Calculated properties

With PBEsol on r²SCAN geometries, we obtain for Os migration by the interstitial mechanism in TiSi2 [Fddd] (axes a < b < c) (remark: not checked against measurements) an energy barrier for migration parallel to [110] of 0.49 eV, a 3D migration barrier of 0.61 eV and a solution energy at the highest saddle point, relative to bulk Os of 3.59 eV. With HSE06 on r²SCAN geometries, we obtain for an In atom (bonded to 5 O; to 6 O without the defect; 3.01 Å from the defect) at interstitial H (charge -1; as H on metal; nearest metals In at 1.8 Å, In at 1.9 Å, In at 3.0 Å, In at 3.4 Å and Zn at 3.7 Å) in amorphous indium-zinc oxide (2:1 In:Zn) (remark: such values missed their lab check, which had only other elements; a learned potential made the glass; usually not the lowest form at this charge; includes a lasting rearrangement of the glass; the sign means little, as η is near 1) a ¹¹⁵In NQCC (C_Q) of -189 MHz. With HSE06 at r²SCAN's lattice, we obtain for the (Sb_Ge + Si_Ge) complex in rutile GeO2 (defect charge +1, point group C2v) a mean Si–O distance (defect Si to 4 O neighbours) of 1.784 Å. Calculations on S_O near the a-HfO2/monolayer MoS2 interface (a-HfO2 side, 1.4 Å from interface 2, site with 3 Hf nearest neighbors) with HSE06+D3(BJ) (remark: one site in one model; a metastable level; a nearby site is lower; a lower state of another sort isn't counted; includes a wider rearrangement of the stack; its depth differs with its charge; this method missed its lab check; includes rebonding) yield an unrelaxed +4 → +3 transition level above the valence band of monolayer MoS2 of 1.80 eV, an E_relax after vertical transition (+4 → +3) of 0.70 eV and a 1D configuration coordinate offset ΔQ, charge states +4/+3 of 11.1 amu^½ Å. With rev-vdW-DF2, we obtain for Ta adatom on Al-precovered (6.5 per nm²), Al-terminated Al3Ta(110) (slab area 1.4 × 10⁻¹⁴ cm² per cell) (remark: an adsorbed state may be short-lived) a shortest Ta_ads–Ta_surf distance of 2.56 Å and a d_min(Ta–Al), adsorbate Ta to surface Al of 2.70 Å. Calculations on Co(acac)3 adsorbed on Si-terminated CoSi2(111) precovered with 5.4 Cl per nm² (1.49 nm² cell, acac: acetylacetonate) with optB88-vdW//rev-vdW-DF2 (remark: the same calculation in rev-vdW-DF2 missed its lab check on clean surfaces) yield an adsorption energy E_ads (negative = bound) of -1.44 eV and an E_ads − E_ads(clean surface), positive if weaker of -0.36 eV. With HSE06, we obtain for the (C_O + W_Hf) complex in HfO4Zr [Pc] (alloy with ordered site occupancies, energetically preferred defect structure taken separately for each charge) (remark: its two charges lie on unlike sites or axes; not checked against measurements) a (0/-1) CTL above the VBM of 4.18 eV, a pressure coefficient of the energy separation from the VBM up to the (0/-1) level of 27 meV/GPa and a pressure coefficient of the depth of the (0/-1) charge transition level below the conduction band edge of -16 meV/GPa. Calculations on the reaction GeH4(g) + H* → GeH3* + H2(g) (exchange with a surface group; the molecule's Ge atom gives one of its own H atoms to the leaving group, and takes the surface's) at a surface N atom on H-precovered GaN(000-1) (H adatoms at 0.75 per surface atom, 1.05 nm² cell) with HSE06-D3(BJ)//r²SCAN+rVV10 (remark: not checked against measurements) yield a ΔE_ads before reaction (negative if bound) of -0.44 eV, a reaction energy ΔE, separated reactants → separated products of 0.01 eV, an energy of the adsorbed products relative to the separated reactants, before desorption of -0.03 eV and a desorption energy of the gas-phase product of 0.03 eV. Calculations on a Ga atom (bonded to 4 O; 3.24 Å from the defect) at an O vacancy holding two H (charge +2; as one H on metal and a hydroxyl; the missing O was bonded to 3 Ga; nearest metals Ga at 1.8 Å, Ga at 2.1 Å, Ga at 2.1 Å, Ga at 3.1 Å and Ga at 3.6 Å) in amorphous indium-gallium oxide (1:5 In:Ga) with LAK on r²SCAN geometries (remark: such values missed their lab check; a learned potential made the glass) yield a quadrupole interaction constant C_Q of the ⁷¹Ga nucleus of -14.3 MHz. Calculations on the reaction Al(CH3)3F* + WOF3* → Al(CH3)2F* + WO(CH3)F3* on W(110) with harmonic transition-state theory on RPBE//rev-vdW-DF2 (remark: a bond is so stretched that an adsorbate may be little more than its pieces; a lower path, on which other bonds change too, may exist; further bonds break past the saddle) yield a log10 of the reverse rate constant in s⁻¹ at 300 °C, per site at unit coverages of -0.6. With PBEsol ΔSCF on r²SCAN+rVV10 geometries, we obtain for a C atom (in C7H9Mn; bonded to 3 C and Mn) of the adsorbed product of the step O-H* + Mn(EtCp)2 → O-Mn(EtCp)* + EtCpH on silanol-terminated SiO2 (α-cristobalite, (101) face) with 4.9 single ≡Si–OH sites per nm² (surface coverage 0.61 nm⁻²) (remark: its lab check passed, but had no case like this; the product may have lower forms) a BE(C 1s) relative to E_vac of the surface prior to adsorption (single-line experimental calibration) of 289.71 eV. Calculations on the (Sc_Al + V_N) complex in AlN (spin-1/2 center with charge +2, near-Cs symmetry) with PBEsol on HSE06 geometries yield a spin population summed over all Al atoms of 0.51 electrons, a spin population summed over all N atoms of 0.26 electrons and a spin population summed over all Sc atoms of 0.24 electrons. Calculations on the second transition state in the aqueous cleavage of the Sc-O bond of Sc(OH)F(H2O)-OSc(OH)2(H2O) (a cluster model of Sc2O3) by H2O2 (keeping its O-O bond) (3 further explicit waters, etchant at 1 mol/L, a path on which the metal first binds the new group; at this point: H transfer) with ωB97M-V/SMD//B3LYP-D4 yield a Wiberg bond index of the Sc–O bond to the leaving group of 0.51, an intrinsic atomic orbital (IAO) charge on the Sc center of 1.39 e and a net atomic charge of the leaving O from IAO population analysis of -0.84 e. Calculations on an O vacancy with added 2 H near the interface of amorphous SiO2 on monolayer MoS2 (1.8 Å into the amorphous SiO2 from interface 1) with HSE06+D3(BJ) (remark: one site in one model) yield a total spin magnetic moment (q = 0) of 0.00 μB. Calculations on the (Si_C + Si_C) complex in 4H-CSi (4H polytype, charge +1, spin 1/2, on the hexagonal site of C and the hexagonal site of C, about Cs symmetry, nucleus: Si with 2 C at 1.81 Å and 2 Si at 2.17 Å, 2.17 Å from the atom with the most spin) with PBEsol on HSE06 geometries (remark: the isotropic part lacks core polarization) yield a ²⁹Si a_iso of -16.9 MHz and an anisotropic ²⁹Si hyperfine constant b (A∥ = a + 2b) of -20.6 MHz. Calculations on a single O atom adsorbed on Ir(100) with transition-state theory on RPBE with r²SCAN+rVV10's prefactor (remark: the same calculation in r2SCAN+rVV10 missed its lab check on barriers) yield a single-path hopping rate in the most favourable direction at 25 °C of 1.7e+06 s⁻¹, a single-path hopping rate in the most favourable direction at 100 °C of 3.7e+07 s⁻¹, a single-path hopping rate in the most favourable direction at 250 °C of 1.3e+09 s⁻¹ and a single-path hopping rate in the most favourable direction at 400 °C of 9.4e+09 s⁻¹. With rev-vdW-DF2//r²SCAN+rVV10, we obtain for the reaction Ti(OiPr)4* + 4 H* (on O) → Ti vacancy holding 4 H + Ti(OiPr)4(g) at a top Ti atom (originally bonded to 5 O) on bare rutile-phase TiO2(110) slab (periodic surface cell, 1.15 nm² in area) (remark: not checked against measurements; a state may be metastable; crowded by its periodic images; sensitive to the slab's thickness) an energy required for desorption of the etch product of 2.07 eV. Calculations on Al(N(CH3)2)(hfac) adsorbed on Al/Cu-terminated θ-CuAl2(101) (hfac: hexafluoroacetylacetonate) with rev-vdW-DF2 yield a C–N bond distance in the adsorbate of 1.49 Å, a longest Al-O bond length in the adsorbate of 1.85 Å, a longest O-C bond length in the adsorbate of 1.47 Å, a length of the longest C-C bond within the adsorbed species of 1.52 Å and a longest C-F bond length in the adsorbate of 1.37 Å. With rev-vdW-DF2//r²SCAN+rVV10, we obtain for the etch step *AlCl2 + HCl(g) → *AlCl2-Cl + H (on 1 O) (HCl splitting its H-Cl bond; once the site has reacted with 2 HCl) on bare a-Al2O3 (at a site with one Al that starts bonded to O at 1.84, O at 1.87, O at 1.90, Cl at 2.12 and Cl at 2.39 Å, 1.11 nm² cell) (remark: not checked against measurements; a barrierless path may exist; a higher saddle may lie on the way; a lower path may exist; one patch of a glass that a learned potential made) a barrier height ΔE‡ above the adsorbed pre-reaction complex of 0.63 eV, a relative TS energy (separated reactants = 0) of -0.14 eV and a backward activation energy Ea,b of 0.81 eV. Calculations on Rh(EtCp)(cod) adsorbed on Rh(211) precovered with 7.9 NH per nm² (1.78 nm² cell, cod: 1,5-cyclooctadiene) with rev-vdW-DF2 (remark: this method missed its lab check on clean surfaces; an adsorbate's ring lies on the surface, and has nearly left its metal; an adsorbed state may be short-lived; it binds differently on the clean surface) yield an E_ads − E_ads(clean surface), positive if weaker of 2.28 eV. Calculations on the (S_O + W_Hf) complex in monoclinic HfO2 (ground-state configuration in each charge state) with HSE06 (remark: its two charges lie on unlike sites or axes; not checked against measurements) yield a (+1/0) CTL above the VBM of 3.27 eV, a pressure coefficient of the energy separation from the VBM up to the (+1/0) level of -52 meV/GPa and a pressure coefficient of the depth of the (+1/0) charge transition level below the conduction band edge of 52 meV/GPa. With rev-vdW-DF2, we obtain for the band of the C-C stretch of CH bonded to two C and Ru (mixed with the bend of CH bonded to two C and Ru; the higher in wavenumber of 2 such; one mode per cell) at the reacting site before the step C5H5* + H* → CpH (earlier: CpH dissociates at a bond to H) on pristine Ru(0001) slab (computational cell 1.0 nm² in area) (remark: such values missed their lab check in r2SCAN+rVV10) a wave number (harmonic) of 1279 cm⁻¹. With rev-vdW-DF2 on r²SCAN+rVV10 geometries, we obtain for one Br atom on free-standing graphene with a divacancy whose 4 rim atoms are replaced by O (remark: barely checked against measurements) a binding energy Eb at the lowest-energy site (with respect to the isolated atom, positive for binding) of 1.46 eV, an E_ads(½ Br2) at the deepest site of -0.23 eV and a deepest-site energy with respect to the adsorbed atom on the undefected layer of -0.60 eV. Calculations on Mo(321) precovered with 10.8 O per nm², with adsorbed Mo(N(CH3)2)4 (slab area 1.67 × 10⁻¹⁴ cm² per cell) with rev-vdW-DF2 (remark: the layer rearranges into a higher form than its reference, and a lower one may exist) yield a shortest Mo_ads–Mo_surf distance of 2.69 Å, a d_min(N–Mo), adsorbate N to surface Mo of 2.17 Å, a longest Mo-N bond length in the adsorbate of 2.14 Å and a longest C-N bond length in the adsorbate of 1.49 Å.